First-principles data

Task: estimate the r2SCAN meta-GGA result for a neutral vacant O site in K2CdOsO6 (Fm-3m) (O-rich limit).
Answer: formation energy 1.68 eV

Q: What does r²SCAN+U give for a neutral vacant O site in Li2CaTiO4 (I-42m) (O-rich limit)?
A: The formation energy is 6.73 eV.

Task: estimate the r2SCAN meta-GGA result for a neutral vacant N site in Ti4ReN5 (I4/m) (N-rich limit).
Answer: formation energy -0.31 eV

Q: What does r2SCAN meta-GGA give for a neutral vacant Li site in Li4Ag9Te2 (P-3) (Li-rich limit)?
A: The formation energy is 0.97 eV.

Task: estimate the r2SCAN meta-GGA result for a neutral vacant Cd site in CdAlAsTe (Pmn2_1) (Cd-rich limit).
Answer: formation energy 2.32 eV

Task: estimate the r2SCAN meta-GGA result for a neutral vacant Ni site in Ni3Si (I-4) (Ni-rich limit).
Answer: formation energy 1.18 eV

Task: estimate the r2SCAN meta-GGA result for a neutral vacant C site in Cr3C6Te4 (P-3m1) (C-rich limit).
Answer: formation energy 7.63 eV

Q: What does r2SCAN meta-GGA give for a neutral vacant O site in double perovskite Ba2YNbO6 (O-rich limit)?
A: The formation energy is 6.77 eV.